Computed values

BLYP run on Pd5MnS in P4/mmm, magnesium replacing manganese, 1-in-4 replacement finished: density of states within about 0.4 eV of the Fermi energy = 0.430 states/eV per atom, spin polarization P close to the Fermi level = 11.31 %, cell spin magnetic moment = 14.56 Bohr magnetons, maximum local spin moment = 4.219 Bohr magnetons
HISS run on Zr2WMo3 in R-3m finished: density of states within about 0.4 eV of the Fermi energy = 0.388 states/eV per atom
r²SCAN run on ZnCu2AsS4 in I-42m, tellurium replacing sulfur, 1-in-16 replacement finished: density of states within about 0.4 eV of the Fermi energy = 0.361 states/eV per atom
OFR2 run on TiNiAl2 in P3m1, Au substituting for Ni, 1 in 9 finished: density of states within about 0.4 eV of the Fermi energy = 0.697 states/eV per atom
LDA run on NiCo3As3S5 in R3 finished: density of states within about 0.4 eV of the Fermi energy = 0.542 states/eV per atom
GGA-PBEsol run on Ba2Au3CuAs4 in C222, Sb substituting for As (site 3 of 3), 1 in 12 finished: density of states within about 0.4 eV of the Fermi energy = 0.357 states/eV per atom
rev-vdW-DF2 run on AlIn5 in Cmmm (remark: doubtful) finished: density of states within about 0.4 eV of the Fermi energy = 0.476 states/eV per atom
SOGGA11 run on PtCo8Nb3 in P3m1, molybdenum replacing niobium (next to 12 Co, 1 Nb and 3 Pt), 1-in-9 replacement (remark: not the ground state) finished: density of states within about 0.4 eV of the Fermi energy = 1.356 states/eV per atom, spin polarization P close to the Fermi level = -3.98 %, cell spin magnetic moment = 3.721 Bohr magnetons, maximum local spin moment = 0.460 Bohr magnetons
HSE run on Ti3Nb2HfC6 in C2/m, neutral titanium vacancy (site 1 of 2), 36-atom host supercell finished: density of states within about 0.4 eV of the Fermi energy = 0.179 states/eV per atom
OFR2 run on NbHf4C5 in C2/m, zirconium replacing hafnium (site 1 of 2), 1-in-12 replacement finished: density of states within about 0.4 eV of the Fermi energy = 0.212 states/eV per atom
GGA-PBEsol run on ZnCu2AgSc4 in R-3m, neutral silver vacancy, 32-atom host supercell finished: density of states within about 0.4 eV of the Fermi energy = 0.936 states/eV per atom
HSE run on AlZnSrBa in R3m, neutral barium-on-strontium antisite defect, 28-atom host supercell finished: density of states within about 0.4 eV of the Fermi energy = 0.806 states/eV per atom
WC run on Cr3Al in Pm-3n finished: density of states within about 0.4 eV of the Fermi energy = 0.665 states/eV per atom
r²SCAN+D3(BJ)-ATM run on ScPd2Cu in P4/mmm, Cd substituting for Pd, 1 in 16 finished: density of states within about 0.4 eV of the Fermi energy = 0.469 states/eV per atom
OFR2 run on 1T-zirconium ditelluride in P-3m1, antimony replacing zirconium, 1-in-9 replacement finished: density of states within about 0.4 eV of the Fermi energy = 0.287 states/eV per atom
r²SCAN+SOC run on Ta4AlC3 in P63/mmc finished: density of states within about 0.4 eV of the Fermi energy = 0.303 states/eV per atom
EV93 run on MoSnS2Se2 in P1 finished: density of states within about 0.4 eV of the Fermi energy = 0.363 states/eV per atom
HSE run on Ga7PdY2 in P4mm, neutral hydrogen interstitial, 30-atom host supercell finished: density of states within about 0.4 eV of the Fermi energy = 0.229 states/eV per atom
r²SCAN run on Co6SiGe2 in P-62m, arsenic replacing germanium, 1-in-6 replacement finished: density of states within about 0.4 eV of the Fermi energy = 0.845 states/eV per atom, spin polarization P close to the Fermi level = -69.99 %, cell spin magnetic moment = 21.15 Bohr magnetons, maximum local spin moment = 1.356 Bohr magnetons
optB88-vdW run on SnHfS3Te in P3m1, phosphorus replacing sulfur (site 1 of 3), 1-in-12 replacement finished: density of states within about 0.4 eV of the Fermi energy = 0.300 states/eV per atom
GGA-PBEsol run on γ-CuTi in P4/nmm, iron replacing copper, 1-in-16 replacement finished: density of states within about 0.4 eV of the Fermi energy = 0.690 states/eV per atom, spin polarization P close to the Fermi level = -3.09 %, cell spin magnetic moment = 0.403 Bohr magnetons, maximum local spin moment = 0.482 Bohr magnetons
HSE run on AuRh2Y5 in Fmmm, palladium replacing gold, 1-in-4 replacement finished: density of states within about 0.4 eV of the Fermi energy = 0.674 states/eV per atom
HSE12 run on Ba2IrO6 in P63mc finished: density of states within about 0.4 eV of the Fermi energy = 0.436 states/eV per atom
HSE run on Ca2Pd4Ge3Si in P-4m2, neutral Si interstitial, 30-atom cell finished: density of states within about 0.4 eV of the Fermi energy = 0.356 states/eV per atom